W3MoSe4Te4 (P3m1), neutral Te vacancy (site 4 of 4), 36-atom cell, from the pure elements by DFT (LDA) (remark: doubtful: it includes the strain energy of another functional's geometry) -> E_f 2.8 eV
stishovite (silicon dioxide) (P4₂/mnm, #136), neutral Si vacancy defect, 24-atom cell, Si-rich by DFT (LDA) -> E_f 14.9 eV
SnGe₃Si₁₂ (P1, #1), neutral Ge-on-Si antisite defect (site 5 of 12), 32-atom cell, from the pure elements by DFT-PBE (remark: doubtful: it includes the strain energy of another functional's geometry) -> E_f 0.0 eV
zinc-blende InSb (F-43m), neutral Sb vacancy, 32-atom cell, In-rich by r²SCAN+D3(BJ) (remark: doubtful: it includes the strain energy of another functional's geometry) -> E_f 2.5 eV
Li₂AuGe (F-43m, #216), neutral Li vacancy defect (next to 4 Ge and 4 Li), 32-atom cell, from the pure elements by LAK (remark: doubtful: it includes the strain energy of another functional's geometry) -> E_f 0.8 eV
YScTa₂O₈ (P2, #3), neutral O vacancy defect (next to 1 Sc, 1 Ta and 1 Y), 24-atom cell, from the pure elements by DFT-PBE -> E_f 6.7 eV
Cd2STe (R3m), neutral H interstitial, 28-atom cell, from the pure elements by DFT-PBEsol -> E_f 1.3 eV
HfNbC₂ (R-3m, #166), neutral interstitial O, 28-atom cell, from the pure elements by MACE-MPA-0 (machine-learned potential) -> E_f 1.2 eV
WSeS (tungsten sulfoselenide) (P-6m2, #187), neutral W vacancy defect (next to 6 Se), 24-atom cell, from the pure elements by MACE-MPA-0+D3(BJ) (machine-learned potential) -> E_f 3.3 eV
HfTi₂VO₈ (P2/m, #10), neutral native O interstitial, 24-atom cell, from the pure elements by DFT-r2SCAN (remark: doubtful: it includes the strain energy of another functional's geometry) -> E_f 1.7 eV
NiTi2 (Fm-3m), neutral Ni-on-Ti antisite, 24-atom cell, Ti-rich by AM05 (remark: doubtful: it includes the strain energy of another functional's geometry) -> E_f -0.8 eV
RuCoNi₂Ge₄ (Pm, #6), neutral Co vacancy defect (site 1 of 2), 32-atom cell, from the pure elements by DFT-r2SCAN (remark: doubtful: it includes the strain energy of another functional's geometry) -> E_f 0.6 eV
Hf₂Pt₂S₇Se (P1, #1), neutral S vacancy defect (site 3 of 7), 24-atom cell, from the pure elements by r²SCAN+rVV10 (remark: doubtful: it includes the strain energy of another functional's geometry) -> E_f 2.0 eV
WMoAl₁₀ (P312, #149), neutral Al vacancy defect (site 2 of 5), 36-atom cell, from the pure elements by DFT (LDA) (remark: doubtful: it includes the strain energy of another functional's geometry) -> E_f 2.2 eV
InAl₂AsSb₂ (I-4m2, #119), neutral native In interstitial, 30-atom cell, from the pure elements by DFT (LDA) -> E_f 2.1 eV
GaAs (P3m1), neutral Ga-on-As antisite, 36-atom cell, Ga-rich by MACE-MPA-0 (machine-learned potential) -> E_f 0.6 eV